Calculated properties

thortveitite-type Ca2As2O7 by PBE+D3(BJ) (remark: doubtful) => hole effective mass (harmonic mean over directions) 2.074 m_e
Ta2LuYO8 (space group C2), under biaxial strain of +1.2% in the (001) plane by DFT (r2SCAN) => hole effective mass (harmonic mean over directions) 1.854 m_e, energy relative to the unstrained structure 2.332 meV per atom, ⟨σ_∥⟩ (tension positive) 2.875 GPa
ordered GeS0.25Se0.5Te0.25 (space group Pm), shear strain of +2.25% between the [100] and [010] directions by rev-vdW-DF2 => hole effective mass (harmonic mean over directions) 0.462 m_e, energy relative to the unstrained structure 1.621 meV per atom, shear stress σ_s 0.961 GPa
Al3B5N8 (space group Pmm2), at 1 GPa by GLLB-SC (remark: doubtful) => hole effective mass (harmonic mean over directions) 1.127 m_e
Mn2SiMoO7 (space group Cm) by PBEsol+U => hole effective mass (harmonic mean over directions) 1.454 m_e, largest local spin magnetic moment μ_spin 4.538 μB
ordered Mg0.5Cd0.5HfO3 (space group Pmn2_1) by DFT (PBEsol) (remark: doubtful) => hole effective mass (harmonic mean over directions) 1.311 m_e
Zr2Pb3S7 (space group I4/mmm) by DFT (r2SCAN) (remark: doubtful) => hole effective mass (harmonic mean over directions) 0.885 m_e
Ti2HfSiO8 (space group C2/m), under biaxial strain of +1% in the (001) plane by DFT (PBE) => hole effective mass (harmonic mean over directions) 2.382 m_e, energy relative to the unstrained structure 2.249 meV per atom, ⟨σ_∥⟩ (tension positive) 3.575 GPa
In2AlScO6 (space group R3), -1.5% strain applied along the [0001] axis by DFT (PBE) (remark: doubtful) => hole effective mass (harmonic mean over directions) 2.941 m_e
wurtzite AlP (space group P63mc), -2.4% biaxial strain in the (11-20) plane by DFT (r2SCAN) => hole effective mass (harmonic mean over directions) 0.501 m_e, energy relative to the unstrained structure 13.70 meV per atom, ⟨σ_∥⟩ (tension positive) -4.450 GPa
Lu2CH2 (space group I-4m2) by DFT (PBEsol) => hole effective mass (harmonic mean over directions) 0.469 m_e
4H-SiC by DFT-LDA => hole effective mass (harmonic mean over directions) 0.620 m_e [experimental value: hole mass 1 m_e (4H, density-of-states)]
CdS (space group P63mc) by revPBE => hole effective mass (harmonic mean over directions) 0.336 m_e [experimental value: CdS (wurtzite, zincblende): hole mass 0.8 m_e (300 K)]
ordered Sc0.6In0.4N (space group I4/mmm), under biaxial strain of +0.75% in the (110) plane by DFT (PBEsol) (remark: doubtful: the gap is so narrow that the bands may be inverted) => hole effective mass (harmonic mean over directions) 0.475 m_e
MgCd2SeTe2 (space group P3m1) by revPBE+D3(BJ) => hole effective mass (harmonic mean over directions) 0.267 m_e
Zn6SeTe5 (space group P3m1) by DFT (PBEsol) => hole effective mass (harmonic mean over directions) 0.193 m_e